| compound | case | theory | remark | result |
|---|---|---|---|---|
| the reaction AlCpCl* → AlCl* + (Cp)* on Al/Ru-terminated RuAl(110) | - | harmonic transition-state theory on optB88-vdW//rev-vdW-DF2 | the same calculation in rev-vdW-DF2 missed its lab check on barriers; an adsorbate's ring lies on the surface, and has nearly left its metal | log10 of the forward rate constant in s⁻¹ (200 °C) 11.6; log10 of the forward rate constant in s⁻¹ (300 °C) 11.9; log10 of the forward rate constant in s⁻¹ (400 °C) 12.1 |
| 4H-SiC | B_Si–B_Si pair, 4H polytype, charge -1, C1 symmetry, local vibrational mode: the 2nd highest of 5, mostly of atoms other than the defect's B and B, in a phonon gap | HSE06 at r2SCAN's lattice | its lab check passed, but had no case like this | harmonic wavenumber 721 cm-1 |
| (101) facet of SiO2 in the α-cristobalite phase capped with 4.9 OCH3 per nm² | C atom (in CO; bonded to O, and to O and C of the surface) of reacted CO (turned into C2H3O (with CH3 from the slab, on O)), 0.61 nm⁻² coverage | HSE06 ΔSCF on r2SCAN+rVV10 geometries | its lab check passed, but had no case like this; other products may be lower; less sure, as electrons probably drifted into a level that the hole pulls down | core-level C 1s binding energy (from the vacuum level of the adsorbate-free surface, calibrated to one measured line) 294.01 eV |
| ligand loss from adsorbed Al(CH3CH(CH2)CH3)3I to adsorbed Al(CH3CH(CH2)CH3)2I plus adsorbed CH3CH(CH2)CH3 on D0₂₃ ZrAl3(110) with Al termination | - | harmonic transition-state theory on r2SCAN+rVV10//rev-vdW-DF2 | the same calculation in rev-vdW-DF2 missed its lab check on barriers; an earlier saddle may be higher; the saddle is mainly another motion than the bond's breaking | log10 of the backward rate constant in s⁻¹ (300 °C, per site at unit coverages) 0.4 |